Calculated properties

compound & space group & system & theory & remark & result \\
\hline
monoclinic ordered Cd$_{0.25}$Zn$_{0.75}$S$_{0.25}$Te$_{0.75}$ & Pm & - & HSE06 & - & calculated largest energy gap near the Fermi level 1.753 eV; calculated HOMO-LUMO gap 1.753 eV \\
zinc indium selenide ZnIn$_2$Se$_4$ & - & free-standing 2D crystal & HSE06 & doubtful & electron affinity χ 6.51 eV \\
orthorhombic platinum nickel phosphide Pt$_6$Ni$_5$P & Immm & (010) slab, 10.4 Å slab & PBEsol & - & DOS near E$_F$ (about ±0.2 eV) 1.449 states/eV per atom; degree of spin polarisation around E$_F$ -55.06 %; largest atomic spin magnetic moment 0.798 μ_B \\
HfAu2Zn & Fm-3m & - & PBEsol & - & DOS near E$_F$ (about ±0.2 eV) 0.408 states/eV per atom; ⟨v$_F$⟩ 7.267 10⁵ m/s \\
SrZrAs2O8 & C2/m & - & HSE06 & - & Hill-averaged shear modulus G$_H$ 36.22 GPa; Young's modulus (Voigt–Reuss–Hill average) 89.13 GPa; ν (Hill average) 0.230; longitudinal sound speed in the polycrystalline material 4.994 km/s; speed of sound (shear waves, polycrystal) 2.956 km/s; elastic Debye temperature θ$_D$ 393.1 K \\
BaAu8Cu4 & C2/m & - & HSE06 & doubtful & DOS near E$_F$ (about ±0.4 eV) 0.197 states/eV per atom \\
orthorhombic cobalt silicide Co$_3$Si & Pmmn & (100) slab, 4.0 Å slab & LDA & - & DOS near E$_F$ (about ±0.2 eV) 1.357 states/eV per atom; degree of spin polarisation around E$_F$ -64.65 %; largest atomic spin magnetic moment 1.476 μ_B \\
Cs₄CuAgAs₂ & No. 12 & - & vdW-DF2 & - & E$_f$ -0.55 eV atom⁻¹ \\
cubic V-Mn-Ru-Co compound VMnRuCo & F-43m & (110) slab, 4.1 Å slab & LDA & doubtful & E$_{vac}$ − E$_F$ 4.47 eV \\
Nb$_2$AlC MAX phase & P6$_3$/mmc & Ag substituting for Al, x_Ag = 25% & r2SCAN+SOC & - & DOS near E$_F$ (about ±0.4 eV) 0.396 states/eV per atom \\
Sr-Mg-In compound Sr$_3$MgIn$_2$ & - & (110)-oriented film, thickness of about 9 Å, with substitution of the outermost In by Cd & HSE06 & doubtful & DOS near E$_F$ (about ±0.2 eV) 0.666 states/eV per atom \\
tetragonal Ta-Mo compound TaMo & P4/nmm & (100) slab, 9.6 Å slab & HSE06 & - & E$_{vac}$ − E$_F$ 3.75 eV \\